DFT results

an N vacancy near the interface of SiO2 on Si3N4, 6.2 Å into the amorphous Si3N4 from interface 2, at a site bonded to 3 Si, Fermi level at the VBM of amorphous Si3N4, against N2 molecules | HISS (remark: one site in one model; includes a wider rearrangement of the stack; not converged with the cell's size; not checked against measurements) | formation energy (charge +3) -0.13 eV
OSiO on the mixed cobalt/silicon-terminated CoSi (100) surface | r²SCAN+rVV10//rev-vdW-DF2 (remark: the same calculation in rev-vdW-DF2 missed its lab check; the slab's lower magnetic state isn't used) | formation energy (against H2O(g), SiH4(g) and H2(g)) -2.38 eV